am-Al$_{2}$O$_{3}$ with a surface OH concentration of 7.2 per nm², surface Al atom (bonded to 5 O, and to O of the adsorbate; 2.0 Å below the adsorbate-free surface's top heavy atom) beside intact adsorbed EtOH, at a coverage of 0.90/nm² by HSE06 ΔSCF on r2SCAN+rVV10 geometries (remark: one small patch, and a learned potential made the glass; the surface is metastable, as it has a lower form; its calibration, in a metal, may not carry over) → core-level Al 2p3/2 binding energy (from the vacuum level of the adsorbate-free surface, calibrated to one measured line) 79.97 eV
bare Al(111), surface Al atom (bonded to 7 Al, and to 2 O of the adsorbate; 0.1 Å above the adsorbate-free surface's top heavy atom; one of 2 alike) beside reacted O3 (split into 3 × O (on Al)), coverage 0.91 per nm² by r2SCAN ΔSCF on r2SCAN+rVV10 geometries (remark: its lab check passed, but had no case like this; other products may be lower) → core-level Al 2p3/2 binding energy (from the Fermi level, calibrated to one measured line) 73.57 eV, core-level Al 2p3/2 binding-energy shift (relative to the substrate's own line) 0.92 eV, initial-state part of the Al 2p3/2 shift (relative to the substrate's own line) 0.51 eV, final-state (screening) part of the Al 2p3/2 shift (relative to the substrate's own line) 0.41 eV
clean (10$\bar{1}$0) surface of AlN, surface Al atom (bonded to 3 N, and to N of the adsorbate; 0.1 Å above the adsorbate-free surface's top heavy atom) beside the adsorbed product of the step SiMe3(NMe2) → SiMe3* + NMe2*, at a coverage of 1.08/nm² by r2SCAN ΔSCF on r2SCAN+rVV10 geometries (remark: its lab check passed, but had no case like this; its calibration, in a metal, may not carry over; the product may have lower forms) → core-level Al 2p3/2 binding energy (from the vacuum level of the adsorbate-free surface, calibrated to one measured line) 77.89 eV
clean (110) surface of RuAl, surface Al atom (bonded to 6 Ru and 3 Al, and to F of the adsorbate; 0.1 Å above the adsorbate-free surface's top heavy atom) beside adsorbed atomic F, at a coverage of 1.00/nm² by RPBE ΔSCF on r2SCAN+rVV10 geometries (remark: its lab check passed, but had no case like this; its calibration, in a metal, may not carry over) → core-level Al 2p3/2 binding energy (from the Fermi level, calibrated to one measured line) 72.38 eV
bare NiAl(110), surface Al atom (bonded to 6 Ni and 2 Al, and to O of the adsorbate; 0.2 Å above the adsorbate-free surface's top heavy atom) beside intact adsorbed hexafluoroacetylacetone (enol), coverage 1.08 per nm² by r2SCAN ΔSCF on r2SCAN+rVV10 geometries (remark: its lab check passed, but had no case like this; its calibration, in a metal, may not carry over) → core-level Al 2p3/2 binding energy (from the Fermi level, calibrated to one measured line) 72.87 eV